Calculated properties

With perturbation theory (r2SCAN), we obtain for wurtzite BeO [P63mc] (temperature: 300, bands: hse06, carriers: holes, doping: 19) an electronic contribution to the dielectric constant as entered in AMSET of 2.9.